Simulation summary

SnFBr (No. 12), 6 GPa by rVV10 → volume 20.0 Å³ per atom
GaBAs2 (No. 115), 9 GPa by DFT (r2SCAN) (remark: doubtful: two programs disagree under PBEsol) → average lattice thermal conductivity at room temperature 73.91 W m⁻¹ K⁻¹, lattice thermal conductivity κL along c at room temperature 63.26 W m⁻¹ K⁻¹, lattice thermal conductivity (κxx + κyy + κzz)/3 at room temperature with one isotope per element 77.78 W m⁻¹ K⁻¹
Be2PN3 (Cmc21), -0.75% uniaxial strain along [001] by hybrid DFT (HSE06) → calculated electronic band gap 6.36 eV
Ba2CaAl2As4 (C2/m) by PET-OMAD-S (machine-learned potential) → bulk modulus B0 42 GPa
Bi2SnIn2 (No. 12), (100) plane strained biaxially by +0.5% by DFT (r2SCAN) → unit cell dimension a 9.109 Å, b 5.966 Å, c 11.61 Å, ρ_calc 8.533 g/cm3, average nearest-neighbor distance 3.182 Å, shortest center-to-vertex distance in the Sn coordination polyhedron 3.105 Å
TaMg4PN6 (No. 8) by LAK (remark: doubtful) → electron effective mass m* 1.24 m0
NiPd2RuGe2 (No. 115) by vdW-DF3-opt1 → volume 14.3 Å³ per atom
SrBaSSe (R3m) by DFT (LDA) → volume 29.8 Å³ per atom
RuSc4Mg3 (No. 123) by hybrid DFT (HSE06) → calculated electronic band gap 0.00 eV
ZnLiCsF6 (No. 149) by PBEsol+U → calculated electronic band gap 0.00 eV
Cu2SrMg (No. 194), lattice parameters set to MgLaCu2 values by HISS → calculated electronic band gap 0.00 eV
CuRh (No. 99), lattice parameters set to PtCu values by r²SCAN+SOC → DOS within ~0.2 eV of EF 1.234 states/eV per atom
AlTi4SiN2 (No. 187) by DFT (r2SCAN) → volume 12.6 Å³ per atom
ordered In0.8Al0.2P (No. 160) by PET-OMAD-S (machine-learned potential) → GH 32.55 GPa, E_VRH 84.32 GPa, second-order elastic constant C11 118.2 GPa, second-order elastic constant C12 46.38 GPa, second-order elastic constant C13 39.93 GPa, second-order elastic constant C33 128.4 GPa
IrAlF6 (No. 148) by DFT (r2SCAN) → Debye temperature ΘD from the average sound velocity 390.7 K
GaAlInAs2P (No. 8) by DFT-PBEsol → electron effective mass m* 0.07 m0
MgSc2In (Cmcm) by r²SCAN+rVV10+SOC → formation energy per atom -0.38 eV atom⁻¹
Ge4SnSSe4 (No. 160), ε_[1-100] = +0.75%, uniaxial by PET-MAD-S 1.6 (machine-learned potential) → lowest zone-center optical phonon frequency (negative if imaginary) 36.45 cm⁻¹
ordered AlP0.8As0.2 (No. 160) by DFT-PBEsol → formation energy per atom -0.55 eV atom⁻¹
ordered W1.5Mo0.5Ru (No. 65) by PET-OMAD-S (machine-learned potential) → lowest zone-center optical phonon frequency (negative if imaginary) -61.88 cm⁻¹
CuNi2Y3 (No. 123) by DFT (r2SCAN) → unit cell dimension a 3.396 Å, c 10.23 Å, ρ_calc 6.302 g/cm3, average nearest-neighbor distance 2.935 Å
ordered AlAs0.25Sb0.75 (No. 156) by DFT-PBEsol → Debye temperature ΘD from the average sound velocity 293.4 K
NaLi2TlI4 (Cmmm) by PET-MAD-S 1.6+D3(BJ) (machine-learned potential) → highest Gamma-point phonon wavenumber of the calculated cell 201.7 cm⁻¹
In4AsP3 (Pm-3m), +1% uniaxial strain along [110] by GFN1-xTB (tight binding) → volume 19.9 Å³ per atom
Al6GaP7 (No. 160) by DFT (r2SCAN) → lowest zone-center optical phonon frequency (negative if imaginary) 54.57 cm⁻¹, average lattice thermal conductivity at room temperature 55.09 W m⁻¹ K⁻¹, basal-plane (⊥ c) lattice thermal conductivity at room temperature 66.19 W m⁻¹ K⁻¹, lattice thermal conductivity κL along c at room temperature 32.87 W m⁻¹ K⁻¹, lattice thermal conductivity (κxx + κyy + κzz)/3 at room temperature with one isotope per element 55.64 W m⁻¹ K⁻¹
ZrS2 (No. 166), biaxially strained by +3% in the (0001) plane, cell otherwise fixed by SG4 → calculated Eg^dir 1.412 eV
InMnAgS3 (No. 1) by PBEsol+DMFT → largest lasting magnetic moment of any d shell in the paramagnetic regime 4.710 μB, largest unscreened (instantaneous) d-shell local moment 4.741 μB
TaYO4 (No. 119) by DFT (LDA) (remark: doubtful) → electron effective mass m* 0.47 m0
V6AlGe (Pm-3) by DFT (r2SCAN) (remark: without LO-TO splitting) → ω_max(Γ) 361 cm⁻¹
AlB2N3 (No. 44), 8 GPa by hybrid DFT (HSE06) → calculated Eg^dir 4.788 eV
beta-W, ε_[110] = +0.5%, uniaxial by hybrid DFT (HSE06) (remark: without LO-TO splitting) → ω_max(Γ) 249 cm⁻¹
InAgAu2Ni (No. 156) by DFT (r2SCAN) → formation energy per atom 0.00 eV atom⁻¹